At the rev-vdW-DF2 level, the band of the Si-C stretch of CH3 bonded to Si (mixed with the wag of SiH2 bonded to C and Ge; one mode per cell) at the reacting site after the step SiH3CH3(g) → SiH2CH3* + H* (at neighbouring atoms of two dimers in one row (bare Ge and bare Ge)) on pristine Si(001)(2×1) (cell covering 2.4 square nanometres) (remark: the product may have lower forms) shows a harmonic vibrational frequency of 683 cm^-1.

At the rev-vdW-DF2 level, the band of the Si-O stretch of OH bonded to Si (mixed with the motion of the slab's own bonds; 2 modes per cell) at the reacting site before the step Hf-O-H* + SiCl4 → Hf-O-SiCl3* + HCl (earlier: HfCl4 binds at O-H and loses Cl as HCl, then H2O replaces the grafted group's Cl with OH, releasing HCl (three times)) on α-cristobalite SiO₂(101) surface with 4.9 single silanol groups per nm² (cell covering 1.6 square nanometres) (remark: such values missed their lab check in r2SCAN+rVV10) shows an intensity-weighted mean harmonic frequency of 919 cm^-1.

At the RPBE at r2SCAN's lattice level, a missing Hf atom neighboring a H interstitial in monoclinic HfO₂ (charge -3, C1 symmetry, local vibrational mode: the 2nd highest of 2, a bend or wag of H across its bond to O) shows a harmonic frequency of 1038 cm^-1.

At the HSE06 at r2SCAN's lattice level, a C-for-Al substitution neighboring a Ca-for-Al substitution in α-Al₂O₃ (R-3c) (charge -2, C1 symmetry, local vibrational mode: the highest of 2, mainly a stretch of O-C) (remark: its lab check passed, but had no case like this) shows a harmonic frequency of 1332 cm^-1.

At the GGA-PBEsol level, the band of the symmetric N-H stretch of hydrogen-bonded NH2 bonded to Si (one mode per cell) at the reacting site before the step N-MoCl4* + NH3 → N-MoCl3(NH2)* + HCl (earlier: MoCl5 binds at N-H and loses Cl as HCl; one surface proton had also moved) on β-Si₃N₄(0001) surface terminated with 6.0 NH₂ and 6.0 NH per nm² (cell covering 1.5 square nanometres) (remark: such values missed their lab check in r2SCAN+rVV10) shows a harmonic vibrational frequency of 3315 cm^-1.

According to RPBE at r2SCAN's lattice, a P-for-Si substitution neighboring a native C interstitial in 4H-SiC (4H polytype, charge +1, Cs symmetry, local vibrational mode: the 2nd highest of 4, mainly a stretch of C-P) (remark: the ground state's spin is unsure) has a harmonic frequency of 1017 cm^-1.

At the r2SCAN+rVV10 level, the band of the O-H stretch of hydrogen-bonded OH bonded to Ga (one mode per cell) on (0001) surface of GaN with three quarters of the outermost gallium atoms bonded to OH and the remainder to H₂O (cell covering 1.0 square nanometres) (remark: the slab has an unscreened polarization field) shows a harmonic vibrational frequency of 3640 cm^-1 and a harmonic frequency with H replaced by D of 2650 cm^-1.